Ba2FeUO6 (Fm-3m), O(i) center by r2SCAN+U -> E_b of one added O atom -1.10 eV, ΔV_rel(O_i) 9.3 Å3, M_tot(host cell + one O atom) − M_tot(host cell) 0.00 μB, magnitude of the volume change on inserting one O atom 9.35 Å3
TaW3 (Fm-3m), O(i) center by r²SCAN -> E_b of one added O atom 0.67 eV, ΔV_rel(O_i) 9.0 Å3, M_tot(host cell + one O atom) − M_tot(host cell) 0.00 μB
Gd2Mo3O12 (P-42_1m), O(i) center by r²SCAN -> E_b of one added O atom -1.12 eV, ΔV_rel(O_i) -1.6 Å3, M_tot(host cell + one O atom) − M_tot(host cell) 0.00 μB
η-Ta2N3, O(i) center by r²SCAN -> E_b of one added O atom -1.00 eV, ΔV_rel(O_i) 12.7 Å3, M_tot(host cell + one O atom) − M_tot(host cell) 0.00 μB
MgPt5 (Cmmm), O(i) center by r²SCAN -> E_b of one added O atom -0.73 eV, ΔV_rel(O_i) 12.3 Å3, M_tot(host cell + one O atom) − M_tot(host cell) 0.00 μB
Sc2Zr3N4 (P-3m1), O(i) center by r²SCAN (remark: with one N atom pushed out of its site, with the framework broken) -> E_b of one added O atom 6.13 eV
Ni3Si2 (Cmcm), O(i) center by r²SCAN (remark: with the framework broken) -> E_b of one added O atom 0.75 eV
BaNiO2 (Cmcm), O(i) center by r2SCAN+U (remark: may include the filling of a band) -> E_b of one added O atom 1.23 eV
ordered Ge0.5Si0.5S2 (I-4), O(i) center by r²SCAN (remark: with the framework broken) -> E_b of one added O atom 0.92 eV
TiGeSi (C2/c), O(i) center by r²SCAN -> E_b of one added O atom 1.36 eV, ΔV_rel(O_i) 8.9 Å3, M_tot(host cell + one O atom) − M_tot(host cell) 0.00 μB
ScPd15Cu4 (P4/mmm), interstitial O by r²SCAN -> E_b of one added O atom 0.98 eV, ΔV_rel(O_i) 9.9 Å3, M_tot(host cell + one O atom) − M_tot(host cell) 0.00 μB
HfPd6Sn (P4/mmm), O(i) center by r²SCAN -> E_b of one added O atom 0.71 eV, ΔV_rel(O_i) 12.3 Å3, M_tot(host cell + one O atom) − M_tot(host cell) 0.00 μB
wurtzite InP (P63mc), interstitial O by r2SCAN+rVV10 -> E_b of one added O atom 1.37 eV, ΔV_rel(O_i) 13.2 Å3, M_tot(host cell + one O atom) − M_tot(host cell) 0.00 μB
Ti8GaC4 (I4/m), interstitial O by r²SCAN -> E_b of one added O atom 5.02 eV, ΔV_rel(O_i) 0.7 Å3, M_tot(host cell + one O atom) − M_tot(host cell) 0.00 μB
Zr6CoAl2 (P-62m), O(i) center by r²SCAN -> E_b of one added O atom 4.92 eV, ΔV_rel(O_i) 6.0 Å3, M_tot(host cell + one O atom) − M_tot(host cell) -4.45 μB
Zr3Al3C5 (P6_3/mmc), O(i) center by r²SCAN -> E_b of one added O atom 0.66 eV, ΔV_rel(O_i) 8.7 Å3, M_tot(host cell + one O atom) − M_tot(host cell) 0.00 μB